Simulation summary

crystal & symmetry & theory & result \\
\hline
vanadium difluoride & P42/mnm & r2SCAN+U & single-axis rms displacement u_rms (V, 0 K) 0.041 Å; single-axis rms displacement u_rms (F, 0 K) 0.063 Å \\
Ba3MgPtO6 & R-3c & r2SCAN & single-axis rms displacement u_rms (Ba, 0 K) 0.035 Å; single-axis rms displacement u_rms (Mg, 0 K) 0.052 Å; single-axis rms displacement u_rms (Pt, 0 K) 0.026 Å; single-axis rms displacement u_rms (O, 0 K) 0.058 Å \\